compound	symmetry	system	functional	remark	result
CuAu-I ordered In0.5Ga0.5As	P-4m2	Te-vacancy pair (Te_As–v_In), In and Ga in alternate (001) planes (the real alloy is mostly random), charge -2, atom: Te with 2 Ga at 2.68 Å and 1 In at 2.81 Å, part of the defect	PBEsol ΔSCF on r2SCAN geometries	such values missed their lab check, which had only other elements; one k-point can split like atoms by about 0.3 eV	core-level Te 3d binding-energy shift (relative to Te on As's site at charge +1) -0.91 eV
zinc-blende CdTe	F-43m	Br on Te's site next to a vacancy of Cd, charge -1, atom: Te with 3 Cd at 2.77 to 2.79 Å, 2.5 Å from the defect	HSE06 ΔSCF on r2SCAN geometries	such values missed their lab check, which had only other elements	core-level Te 3d binding-energy shift (relative to the perfect crystal) -0.76 eV